Crystal  Space group  System  Theory  Energy of formation [eV]
orthorhombic TaMo2Si6 (tantalum molybdenum silicide)  C222, No. 21  neutral vacancy on the Ta sublattice, 36-atom cell, μi = μi(pure element)  DFT (r2SCAN)  3.3